Calculated properties

compound  space group  system  method  remark  surface energy σ [J m-2]
(100) intermetallic MgPtIn surface  I4mm  12.1 Å thick  BEEF-vdW  doubtful: it includes the strain energy of another functional's geometry  1.08
Ru2PtAl3  P4/mmm  (101) surface, 11.4 Å film  r2SCAN+SOC  doubtful: it includes the strain energy of another functional's geometry  2.57
(101) intermetallic RuRh₄Al₅ surface  P4/mmm  8.7 Å thick  optPBE-vdW  doubtful: it includes the strain energy of another functional's geometry  2.70
(100) intermetallic SrMgAgSn₂ surface  I4̄m2  9.2 Å thick  r2SCAN+D3(BJ)  -  0.99
(110) intermetallic ScTiNi₂ surface  P4/mmm  4.3 Å thick  LDA  doubtful: it includes the strain energy of another functional's geometry  1.69
(110) intermetallic ScAuZnIn surface  F4̄3m  9.4 Å thick  PET-OMat-S (machine-learned potential)  -  0.80
(112̄0) Hf₄AuGeN₂ surface  P6̄m2  8.0 Å thick  GGA-PBEsol  -  2.01
Sc₃NiGa₃Ge₂ (scandium nickel gallium germanide)  P6̄2m  (101̄0) slab, 5.7 Å thick  HSE06  doubtful: it includes the strain energy of another functional's geometry  1.14
InGa2Al3P6  C2  (100) surface, 11.7 Å film  LDA  doubtful: it includes the strain energy of another functional's geometry  1.02
(100) intermetallic TiNiCu₂ surface  P4/nmm  9.2 Å thick  HSE06  doubtful: it includes the strain energy of another functional's geometry  2.19
Sr₄Au₂N (strontium gold nitride)  I4/mmm  (100) slab, 10.1 Å thick  rev-vdW-DF2  doubtful: it includes the strain energy of another functional's geometry  0.54
(110) intermetallic Ta₂NbRu surface  Fm3̄m  11.3 Å thick  HISS+SOC  doubtful: it includes the strain energy of another functional's geometry  2.89
SrLa4Ag5  P4/mmm  (110) surface, 8.0 Å film  GGA-PBEsol  doubtful: the cells may differ in a second way, such as a distortion that only some of them made, so their differences needn't come from the stated change  0.83
(100) Ti₅As₂S surface  Pbam  10.2 Å thick  rMS-RPBEl  doubtful: it includes the strain energy of another functional's geometry  1.92
(100) intermetallic V₈Au surface  I4/mmm  17.7 Å thick  GGA-PBEsol  doubtful: a missing or small moment may come from starting with too little spin, or none  3.08
(100) ordered CdS₀.₄Te₀.₆ surface  Imm2  6.6 Å thick  GAM  doubtful: it includes the strain energy of another functional's geometry  0.24